Simulation summary

crystal; case; theory; remark; result
2×1 reconstructed Si0.5Ge0.5(100) surface, each dimer atom bearing one H, with Cl substituted for H at a density of 6.5 per square nanometre; recoil ejection of SiCl from the surface, kick along the outward normal to the group SiCl as a whole, which has 3 Si-Ge bonds to the surface and whose Si lies 2.03 Å below the highest atom, 1.22 nm² cell at 0 K; PBEsol on r2SCAN geometries; not checked against measurements; frozen-fragment dissociation energy for loss of neutral SiCl 5.48 eV
amorphous HfO2 with 6.7 OH per nm², then modified (added HF: 6.7 per nm²); recoil ejection of H2O from the surface, kick along the outward normal to the group H2O as a whole, which has no covalent bonds to the surface and whose H is outermost, 1.19 nm² cell at 0 K; HSE06 on r2SCAN geometries; "not checked against measurements; a learned potential made the glass"; frozen-fragment dissociation energy for loss of neutral H2O 0.97 eV
pristine (10-10) facet of AlN; recoil ejection of Al from the surface, kick 25° from the outward normal at a random open azimuth to the Al atom, which has 3 Al-N bonds to the surface and lies 0.21 Å below the highest atom, 0.93 nm² cell at 0 K; r²SCAN; not checked against measurements; frozen-geometry removal energy E_rem of neutral Al 11.73 eV
bare Mo(100); recoil ejection of Mo from the surface, kick along the outward normal to the Mo atom, which has 9 Mo-Mo bonds to the surface and is outermost, 0.79 nm² cell at 0 K; r²SCAN; this method missed its lab check on differences between elements' cohesive energies; frozen-geometry removal energy E_rem of neutral Mo 6.38 eV
rearranged form of amorphous SiO2 with free OH, then modified (added HCl: 2.8 per nm²); recoil ejection of H2O from the surface, kick along the outward normal to the group H2O as a whole, which has no covalent bonds to the surface and whose O lies 0.83 Å below the highest atom, 1.45 nm² cell at 0 K; RPBE on r2SCAN geometries; "not checked against measurements; a learned potential made the glass"; frozen-fragment dissociation energy for loss of neutral H2O 0.59 eV
HF-modified (3.6 nm⁻²) reconstructed a-Al2O3 surface with OH; recoil ejection of AlF from the surface, kick along the outward normal to the group AlF as a whole with ligands that it shared with its neighbours, which has 5 Al-O and 1 F-Al bonds to the surface and whose Al lies 3.63 Å below the highest atom, 1.11 nm² cell at 0 K; r2SCAN+rVV10 on r2SCAN geometries; "not checked against measurements; a learned potential made the glass"; frozen-fragment dissociation energy for loss of neutral AlF 14.30 eV
clean TiN(100) surface after addition of 8.4 H/nm²; recoil ejection of TiH from the surface, kick along the outward normal to the group TiH as a whole, which has 4 Ti-N and 1 Ti-H bonds to the surface and whose Ti lies 2.78 Å below the highest atom, 0.71 nm² cell at 0 K; RPBE on r2SCAN geometries; not checked against measurements; frozen-fragment dissociation energy for loss of neutral TiH 7.16 eV
(111) face of silicon with I at a coverage of 5.2 nm⁻² substituting for H in an original termination of one H per outermost atom; recoil ejection of SiI from the surface, kick along the outward normal to the group SiI as a whole, which has 3 Si-Si bonds to the surface and whose Si lies 2.45 Å below the highest atom, 1.15 nm² cell at 0 K; r2SCAN+rVV10 on r2SCAN geometries; the same calculation in r2SCAN missed its lab check on differences between elements' cohesive energies; frozen-fragment dissociation energy for loss of neutral SiI 6.35 eV
(111) surface of copper, initially bare, with 9.1 chlorine atoms added per square nanometer; recoil ejection of Cu from the surface, kick along the outward normal to the Cu atom, which has 9 Cu-Cu and 3 Cu-Cl bonds to the surface and lies 1.60 Å below the highest atom, 0.66 nm² cell at 0 K; r²SCAN; this method missed its lab check on differences between elements' cohesive energies; frozen-geometry removal energy E_rem of neutral Cu 4.58 eV
(111) surface of aluminum, initially bare, with 14.5 chlorine atoms added per square nanometer; recoil ejection of Al2Cl6 from the surface, kick along the outward normal to the group Al2Cl6 as a whole, which has 1 Al-Cl bond to the surface and whose Al lies 1.21 Å below the highest atom, 0.83 nm² cell at 0 K; r2SCAN+rVV10 on r2SCAN geometries; the same calculation in r2SCAN missed its lab check on differences between elements' cohesive energies; frozen-fragment dissociation energy for loss of neutral Al2Cl6 3.35 eV
reconstructed a-InGaZnO4 surface with OH, where Cl has displaced OH at 6.9 per square nanometre; recoil ejection of ZnCl from the surface, kick along the outward normal to the group ZnCl as a whole with ligands that it shared with its neighbours, which has 3 Zn-O, 1 Zn-Cl and 2 Cl-Zn bonds to the surface and whose Zn lies 1.70 Å below the highest atom, 1.16 nm² cell at 0 K; r²SCAN; "not checked against measurements; a learned potential made the glass"; frozen-fragment dissociation energy for loss of neutral ZnCl 8.72 eV
(10-10) facet of β-Si3N4, bare before replacement of 2 N by 3 O at 0.8 nm⁻²; recoil ejection of O from the surface, kick along the outward normal to the O atom, which has 2 O-Si bonds to the surface and is outermost, 1.32 nm² cell at 0 K; PBEsol on r2SCAN geometries; not checked against measurements; frozen-geometry removal energy E_rem of neutral O 8.77 eV